Computed values

compound	system	theory	Br 4p component of the MO emptied upon vertical ionization [%]	Cl 3p component of the MO emptied upon vertical ionization [%]	rms radius of the hole orbital for vertical ionization [Å]
gaseous AlClBr2	name: dibromochloroaluminium	ωB97M-V//ωB97X-D3(BJ)	93	7	2.3
gaseous SiHFClBr	name: bromochlorofluorosilane	ωB97M-V//ωB97X-D3(BJ)	84	13	1.7